Computed values

We ran r2SCAN on an orthorhombic NiMnSi(210) slab and found that its work function is 4.9 eV.
When a BePt₈(411) slab (I4/mmm, #139) is calculated with r2SCAN, the work function is 5.5 eV.